DFT results

## rock-salt TaC [Fm-3m], +3% uniaxial strain along [111]
optB88-vdW results
DOS within ~0.2 eV of EF: 0.323 states/eV per atom
average band velocity magnitude at EF: 9.265 10⁵ m/s
uniaxial stress σ (positive in tension): 13.06 GPa

## SrAl4 [I4/mmm, tetragonal]
HSE12 results
remark: doubtful
DOS within ~0.2 eV of EF: 0.377 states/eV per atom

## TaPt2 [Cmcm, orthorhombic], +1.5% uniaxial strain along [100], other dimensions held
OFR2 results
DOS within ~0.2 eV of EF: 0.390 states/eV per atom
strain energy: 5.024 meV atom⁻¹
uniaxial stress σ (positive in tension): 6.662 GPa

## Mn5Co [P-62m, hexagonal]
OFR2 results
DOS within ~0.2 eV of EF: 1.221 states/eV per atom

## CaRhAg [Imma, orthorhombic]
HSE06 results
DOS within ~0.2 eV of EF: 0.510 states/eV per atom

## ZrMo3Ge2 [I4mm], on the lattice of ZrTi3Ge2
r²SCAN+SOC results
DOS within ~0.2 eV of EF: 0.842 states/eV per atom

## BaNa2Y [P4/mmm, tetragonal]
r²SCAN+SOC results
DOS within ~0.2 eV of EF: 1.445 states/eV per atom

## Ba2Cu3S5 [Cmmm, orthorhombic], +1% biaxial strain in the (001) plane
WC results
DOS within ~0.2 eV of EF: 0.386 states/eV per atom
strain energy: 2.574 meV atom⁻¹
average in-plane stress (σxx + σyy)/2 (tensile > 0): 1.750 GPa

## Sc3Pd2Zn [P4/mmm, tetragonal]
optB88-vdW results
DOS within ~0.2 eV of EF: 0.688 states/eV per atom

## B2 CoGa [Pm-3m], at 3 GPa
LDA results
DOS within ~0.2 eV of EF: 0.673 states/eV per atom
average band velocity magnitude at EF: 2.772 10⁵ m/s

## Sn4CdTe5 [I4/m, tetragonal]
r2SCAN results
DOS within ~0.2 eV of EF: 0.105 states/eV per atom
modulus of rigidity (Hill average): 24.50 GPa
Young's modulus E in the Hill approximation: 62.14 GPa
VRH Poisson's ratio: 0.268
longitudinal wave velocity of the polycrystalline aggregate: 3.457 km/s
isotropic aggregate VS: 1.945 km/s

## Li3MoSe3F3 [R3, rhombohedral]
optB88-vdW results
DOS within ~0.2 eV of EF: 0.056 states/eV per atom

## Mo2SSe2Te [P3m1, trigonal]
HSE06 results
DOS within ~0.2 eV of EF: 0.258 states/eV per atom

## Mg6SnAl [P4/mmm, tetragonal]
optB88-vdW results
remark: doubtful: the k-mesh, or the interpolation on it, may be too coarse
DOS within ~0.2 eV of EF: 0.423 states/eV per atom

## NbTi2AlB [P4/mmm], on the lattice of HfTi2AlB
r2SCAN results
DOS within ~0.2 eV of EF: 0.622 states/eV per atom

## YNi2Al [P6_3/mmc, hexagonal], on the lattice of ScNi2Al
rev-vdW-DF2 results
DOS within ~0.2 eV of EF: 0.556 states/eV per atom